{"compound": "cyclic C(CH2CH3)(SiI)CHCHCHCH adsorbed on Si-terminated CoSi2(111)", "method": "RPBE//rev-vdW-DF2", "remark": "the same calculation in rev-vdW-DF2 missed its lab check", "formation energy (gas-phase reference states: CH4, SiH4, HI, H2) [eV]": 7.79}